Computed values

## monoclinic Ge2HfN4 [Pm]
PET-OMat-S (machine-learned potential) results
volume: 14.1 Å³/atom